Calculated properties

At the transition-state theory with Eckart tunneling on r²SCAN-D4//ωB97X-D3(BJ) level, the gas-phase oxidative addition Ru(CO)4 + CH3OH → RuH(CH3O)(CO)4 (remark: the same calculation in ωB97M-V missed its lab check on rates; may be far slower at low pressure) shows a log10 of the bimolecular rate constant in cm³/(molecule·s) at 100 °C (high-pressure limit) of -21.7, a log10 of the bimolecular rate constant in cm³/(molecule·s) at 200 °C (high-pressure limit) of -20.2, a log10 of the bimolecular rate constant in cm³/(molecule·s) at 300 °C (high-pressure limit) of -19.2 and a log10 of the bimolecular rate constant in cm³/(molecule·s) at 400 °C (high-pressure limit) of -18.5.
At the DFT-r2SCAN level, an In atom (bonded to 5 O; to 6 O without the defect; 2.96 Å from the defect) at interstitial H (charge +1; as a hydroxyl; nearest metals Zn at 2.3 Å, Zn at 2.6 Å, Zn at 2.7 Å, In at 2.8 Å and In at 2.8 Å) in non-crystalline In–Ga–Zn oxide with [In]:[Ga]:[Zn] = 4:2:3 (remark: such values missed their lab check, which had only other elements; a learned potential made the glass) shows a ¹¹⁵In C_Q of 277 MHz and an asymmetry η_Q of the quadrupole coupling tensor of 0.78.
At the r²SCAN+rVV10 level, monoclinic HfO2 (P21/c) alloyed with Al and V at 6.25% and 6.25% of the metal sites, respectively (stress-free, one quasi-random Hf28Al2V2O64 cell) (remark: not checked against measurements) shows a shortest cell edge in the pseudocubic setting of 5.065 Å, a b_pc (a_pc ≤ b_pc ≤ c_pc) of 5.099 Å and a maximum pseudocubic lattice parameter of 5.297 Å.
According to B2GP-PLYP-D3(BJ)//ωB97X-D3(BJ), OsI3⁻ formation by electron attachment to gas-phase OsI4 with loss of a neutral iodine atom (remark: not checked against measurements) has a thermochemical reaction threshold ΔE(0 K) of -0.36 eV.
According to RPBE + defect scattering theory, O in an interstitial position (O_{i}) in nickel disilicide in Fm-3m (remark: not checked against measurements; the real crystal may never be dilute in its defects) has a dρ_0/dc (c → 0) of 21.0 μΩ cm per at.%.
At the RPA+rSE@PBEsol//r²SCAN+rVV10 level, atomic O adsorbed on hydroxylated monoclinic HfO2(-111), with 2.3 terminal OH and 2.3 bridging OH per nm² (coverage 0.76 per nm²) (remark: not checked against measurements) shows an adsorption energy, defined as E(adsorbate/surface) − E(surface) − E(free adsorbate) of -2.46 eV.
At the ωB97M-V/SMD//B3LYP-D4 with 12 explicit outer waters level, the aqueous equilibrium [Ru(H2O)6]³⁺ + P2O7⁴⁻ ⇌ [Ru(P2O7)(H2O)4]⁻ + 2 H2O (ligand, in any protonation state: pyrophosphate) (remark: this method missed its lab check; the method's mean absolute error on like measurements is 1.8 log units) shows a log10 of the association constant at 25 °C of 19.2 and a standard Gibbs free energy change for the reaction at 25 °C of -109.8 kJ/mol.
According to LAK on r²SCAN geometries, an O atom (bonded to 3 Ga at 1.81 to 1.90 Å) in non-crystalline Ga2O3 (defect-free, quenched sample 4) (remark: such values missed their lab check; a learned potential made the glass) has an oxygen-17 quadrupolar coupling C_Q of 4.85 MHz.
At the PBEsol on rescaled r²SCAN geometries level, the bound N–vacancy pair, with the vacancy on the Si site, in palladium silicide in P-62m (the lowest of the inequivalent Si sites, N next to 1 Si and 3 Pd, host Si displaced off the lattice sites) (remark: not checked against measurements; the whole cell distorts, so it may depend much on the cell's size) shows an E_b of interstitial N to the vacancy (no ZPE, E_b > 0 for attraction) of 0.66 eV and an energy released when the vacancy captures an interstitial N atom (positive if exothermic, with r²SCAN zero-point correction) of 0.65 eV.
According to LC-ωPBE-D3(BJ)/SMD//B3LYP-D4 with no outer waters, the aqueous conversion of [VOCl2(H2O)3]⁺ (distorted octahedral, singlet) to [VOCl2(H2O)2]⁺ (square pyramidal, singlet) (balanced by liquid water) (remark: not checked against measurements) has a standard Gibbs energy change (ΔG°, 25 °C) of 13.7 kJ/mol.
According to HSE06 on r²SCAN geometries, an In atom (neighbours O at 2.04, 2.05, 2.15 and 2.15 Å; nearest metal In at 2.86 Å; 4.06 Å from the defect) at an O vacancy (charge +1; the missing O was bonded to 2 In and 2 Zn; nearest metals Zn at 2.1 Å, Zn at 2.2 Å, In at 2.3 Å, In at 2.6 Å and Zn at 3.3 Å) in amorphous InZnO_x (In/Zn = 1/2) (remark: a learned potential made the glass; it may ionize in a larger cell; this form is never the stable one in HSE06) has an atomic s spin population ρ_s in the PAW sphere of 0.047 electrons, a p-orbital spin population in the atom's PAW sphere of 0.031 electrons and a spin-up minus spin-down d occupation in the atom's PAW sphere of 0.013 electrons.
According to DFT-r2SCAN, an O atom (neighbours Zn at 1.88 Å (which has 4 O), Zn at 1.92 Å (4 O), In at 2.11 Å (6 O); 3.79 Å from the defect) at an O vacancy holding one H (charge -1; as H on metal; the missing O was bonded to 2 In and 2 Zn; nearest metals Zn at 1.9 Å, In at 2.1 Å, In at 2.1 Å, Zn at 2.5 Å and In at 3.2 Å) in non-crystalline In–Ga–Zn oxide with [In]:[Ga]:[Zn] = 5:1:6 (remark: not checked against measurements; a learned potential made the glass; it may ionize in a larger cell; metals trap two of the electrons, and in HSE06 such forms are almost never as stable as charge +1; without the cell's charged background, about 0.2 eV higher per unit of positive charge; with the core hole its sign may differ) has a ΔE_B(O 1s, initial state) with respect to the pristine-film O average of -0.36 eV and an O 1s binding energy shift without final-state effects, relative to the same atom in the absence of the defect of -1.02 eV.
According to r²SCAN+rVV10, an isolated Rh adatom on clean β-Si3N4(0001) (remark: this method missed its lab check on metal adatoms; the surface is metastable, as it has a lower form) has an energy change on adsorbing an isolated atom on the surface (negative if bound) of -5.043 eV.
According to LAK on r²SCAN geometries, an O atom (bonded to 3 In and 1 Ga; 3.02 Å from the defect) at interstitial H (charge +1; as a hydroxyl; nearest metals In at 2.6 Å, Ga at 2.6 Å, In at 2.7 Å, Ga at 2.7 Å and Ga at 3.0 Å) in non-crystalline In–Ga–Zn oxide with [In]:[Ga]:[Zn] = 2:2:1 (remark: such values missed their lab check; a learned potential made the glass) has an oxygen-17 quadrupolar coupling C_Q of 2.39 MHz.
At the DFT-r2SCAN level, a Zn atom (with a share of the trapped electrons; neighbours O at 1.98, 2.00 and 2.09 Å; nearest metal In at 2.58 Å; 1.82 Å from the defect) at an O vacancy (charge 0; the missing O was bonded to 3 In and 1 Zn; nearest metals In at 1.7 Å, Zn at 1.8 Å, In at 2.2 Å, In at 3.0 Å and In at 3.3 Å) in amorphous InZnO_x (In/Zn = 2/1) (remark: such values missed their lab check; a learned potential made the glass; it may ionize in a larger cell) shows a ⁶⁷Zn quadrupole coupling constant (C_Q) of -21.5 MHz and an asymmetry η_Q of the quadrupole coupling tensor of 0.14.
According to LAK on r²SCAN geometries, an O atom (bonded to 1 In, 1 Ga and 1 Zn; 3.06 Å from the defect) at an O vacancy holding one H (charge +1; as H on metal; the missing O was bonded to 2 In and 1 Zn; nearest metals In at 2.1 Å, Zn at 2.5 Å, In at 2.6 Å, Zn at 2.9 Å and Zn at 3.7 Å) in amorphous InGaZnO4 of low density (4.75 g/cm³) (remark: such values missed their lab check; a learned potential made the glass) has an oxygen-17 quadrupolar coupling C_Q of 5.13 MHz.
At the DFT-r2SCAN level, N on O's site in amorphous In-Ga-Zn oxide (In:Ga:Zn = 3:2:1) (at an O site originally bonded to In at 2.08 Å, In at 2.13 Å, In at 2.27 Å) (remark: a learned potential made the glass; not checked against measurements, and a related check on crystals missed; one site in one model) shows a (+1/-1) thermodynamic transition level above the valence band edge of 0.64 eV.
According to DFT-r2SCAN, a Zn atom (neighbours O at 1.86, 1.88 and 2.05 Å; nearest metal Zn at 2.95 Å; 2.16 Å from the defect) at an O vacancy (charge +1; the missing O was bonded to 1 Ga and 2 Zn; nearest metals Ga at 1.8 Å, Zn at 2.0 Å, Zn at 2.2 Å, In at 2.9 Å and Ga at 3.4 Å) in non-crystalline In–Ga–Zn oxide with [In]:[Ga]:[Zn] = 5:1:3 (remark: not checked against measurements; a learned potential made the glass; the isotropic part lacks core polarization; this form is never the stable one in HSE06) has an isotropic value of the ⁶⁷Zn hyperfine A tensor of 16.8 MHz, a smallest-magnitude principal value of the ⁶⁷Zn hyperfine tensor of 12.4 MHz, an intermediate-magnitude principal value of the ⁶⁷Zn hyperfine tensor of 15.9 MHz and a ⁶⁷Zn hyperfine coupling A_zz (largest-magnitude principal value) of 21.9 MHz.
At the DFT (LDA) level, anatase TiO2 co-doped with 1 Be and 2 Ta on Ti sites per 8 formula units (lowest arrangement found, stress-free, space group P1, the ideal anatase cell's axes a ≤ b, single domain at 0 K and fixed strain) (remark: the same calculation in r2SCAN+rVV10 missed its lab check; the cell is polar, so this may be a frozen ferroelectric's response) shows a large-signal permittivity along b over ±1 MV/cm of 43.9, a polarisation response to a 1 MV/cm field along b, in the less polarisable sense of 3.76 μC/cm2, a stored energy density ∫E dP from 0 to 1 MV/cm along b, on the stiffer side of the P–E curve of 1.86 J/cm³, an induced dipole moment per unit volume at 1 MV/cm along the dielectrically softer sense of b of 3.83 μC/cm2 and a charged energy density for a b-axis field of 1 MV/cm with the dielectrically softer polarity of 1.91 J/cm³.
According to B2GP-PLYP-D3(BJ)//ωB97X-D3(BJ), gaseous SiH3(NCO) (name: (isocyanato)silane) (remark: not checked against measurements) has a VIE of 11.27 eV and an adiabatic ionisation potential (AIP) of 10.91 eV.
At the HSE06 + transition-state theory with a kT/h prefactor level, missing O atom near the interface of amorphous Al2O3 with amorphous InGaZnO4 (1.6 Å into the amorphous InGaZnO4 from interface 2, total charge +2, reaction: H in the O vacancy + H on a nearby anion → the vacancy + H2) (remark: one path at one site in one model; the products have a lower arrangement; not checked against measurements) shows a base-10 logarithm of the reverse rate constant (s⁻¹) including zero-point energy at 125 °C of 10.6 and a base-10 logarithm of the reverse rate constant (s⁻¹) including zero-point energy at 400 °C of 11.8.
At the PBE0-D3(BJ)//ωB97X-D3(BJ) level, the gas-phase insertion InF3 + SiCl2 → In(SiCl2F)F2 shows an enthalpy of reaction at 298 K of -289.4 kJ/mol.
At the r²SCAN+rVV10 level, single In atom on freestanding pristine monolayer 1T-ZrS2 (at the transition state for passing through) shows a normal distance to the central plane of the 2D layer of 0.65 Å, a Bader charge of In of 0.53 e, a Hirshfeld magnetic moment of In of 0.18 Bohr magnetons, a total spin moment M_tot of 1 Bohr magnetons, a d_min(In–S) of 2.54 Å and a d_min(In–Zr) of 2.72 Å.
According to PBEsol on r²SCAN geometries, Si on Ru's site at the coherent twin boundary on (10-12) in Ru in P63/mmc (remark: not checked against measurements; the reference site may not be converged) has a segregation energy at the smaller site in the fault plane (negative = bound) of -1.064 eV.
According to one-shot HSE06 on r²SCAN+rVV10 orbitals and geometries, a Pca2_1 ZrO2 (100) slab in vacuum (6 cation layers) (polar axis c, 1×2 cell, bare, doped with 2 N for O and 1 O vacancy per 51 Å² cell, dopants in the second cation layer) (remark: the same calculation in r2SCAN+rVV10 missed its lab check; the doped film is only metastable; the doped film is only metastable with the dopants in the middle) has an energy change on dopant segregation from the middle of the slab (negative if energetically preferred) of -0.272 eV per N.
At the r²SCAN on HSE06 geometries level, an oxygen divacancy (V_{O}–V_{O}) in zircon-type hafnium silicate (charge -3, spin 1/2, about C1 symmetry, nucleus: Si with 4 O at 1.59 to 1.64 Å, 3.21 Å from the atom with the most spin) shows a net spin within the atom's Voronoi cell of 0.006 electrons.
At the DFT-PBEsol level, interstitial O in a stack of amorphous Al2O3 sandwiched between Mo(110) electrodes, with an excess of 6.2 O per nm² (3.3 Å inside the electrode from interface 1, 8.9×10¹³ per cm²) (remark: one site in one model; only its sign was checked against measurements) shows a shift in electron barrier height (positive if the EWF increases) of 0.01 eV.
At the RPBE//rev-vdW-DF2 level, CO2 adsorbed on Ir(111) with an F precoverage of 13.6 nm⁻² (1.03 nm² cell) (remark: the same calculation in rev-vdW-DF2 missed its lab check on clean surfaces) shows an energy of adsorption (negative = exothermic) of 0.08 eV.
At the HSE06 on r²SCAN+rVV10 geometries level, layered hexagonal AlN alloyed with In (8.33% of the cation sublattice), flat layers imposed (clamped to the wurtzite phase's (0001) plane at -3% biaxial strain, one quasi-random Al44In4N48 cell) (remark: this method missed its lab check) shows a calculated band gap E_g (counting any defect levels) of 4.04 eV.
At the r²SCAN+SOC + Boltzmann transport with a constant relaxation time level, LiIrAl2 in Fm-3m (r2SCAN structure) (remark: the same calculation in r2SCAN missed its lab check on Hall coefficients for a constant mean free path) shows a weak-field ordinary Hall coefficient at 295 K of 0.716 ×10⁻¹⁰ m³/C.
According to ωB97X-D3(BJ), the product complex for the gas-phase ligand-exchange reaction Ni(CH2CHCH2)2 + Si2H6 → NiH(CH2CHCH2) + CH2CHCH2SiH2SiH3 (singlet) has a Ni-C bond length (bond that breaks during the reaction) of 3.52 Å, a Mayer bond index of the Ni-C bond that the reaction cleaves of 0.00, a Si-H bond length (bond that breaks during the reaction) of 1.73 Å, a Mayer bond index of the Si-H bond that the reaction cleaves of 0.40, a Ni–H distance (bond formed in the reaction) of 1.49 Å and a Ni-H Mayer bond order (bond formed by the reaction) of 0.50.
At the transition-state theory on HSE06-D3(BJ)//r²SCAN+rVV10 level, the reaction SiH3CH3(g) → SiH2CH3* + H* (dissociative adsorption) at the two atoms of one dimer (bare Si and bare Si) on clean Si(001)-2×1 with a lateral cell of four dimers (1.18 nm² cell) (remark: r2SCAN+rVV10 missed its lab check on barriers) shows a lg(k/s⁻¹), adsorbed state → TS, at 800 °C of 10.6 and a lg(k/s⁻¹), adsorbed state → TS, at 1000 °C of 10.9.